Computed values

PBE predicts that CsTlTiCl6 (P3m1) has a formation energy per atom of -1.68 eV/atom.
SevenNet-0 (machine-learned potential) predicts that TiTaC (R3m) has a formation energy per atom of -0.70 eV/atom.
Stillinger-Weber (force field) gives ordered CdS0.5Te0.5 (P3m1) (+0.5% strain applied along the [11-20] axis) a ΔE vs. the undeformed cell of 0.148 meV per atom and a uniaxial stress σ (positive in tension) of 0.306 GPa.
LDA+SOC predicts that ordered AlAs0.5Sb0.5 (P3m1) (remark: without LO-TO splitting) has a highest phonon wavenumber at q = 0 (without LO–TO splitting) of 359 cm^-1.
PBEsol predicts that Pt2ReGa (Fm-3m) has a computed band gap E_g of 0.00 eV.
PBE gives VCoSi (F-43m) a formation energy per atom of -0.54 eV/atom.
PBEsol predicts that AlGaS2Te (Imm2) has a formation energy per atom of -0.71 eV/atom.
PBE gives BaPr2FeS5 (I4/mcm) a formation energy per atom of -1.98 eV/atom.
LDA gives ordered GeS1.5Te0.25Se0.25 (Pm) a near-Fermi-level density of states (DOS, window half-width ≈ 0.4 eV) of 0.228 states/eV per atom.
r²SCAN gives elemental selenium (R-3m) (at 1 GPa) a near-Fermi-level density of states (DOS, window half-width ≈ 0.2 eV) of 0.448 states/eV per atom and an average Fermi velocity of 17.01 10⁵ m/s.
HSE06@PBE predicts that scheelite strontium tungsten oxide (+3.6% strain applied along the [001] axis) has a computed band gap E_g of 6.26 eV.
PBEsol predicts that Fe2PtPd (Cmmm) has a first-shell Fe bond distance (max.) of 2.682 Å.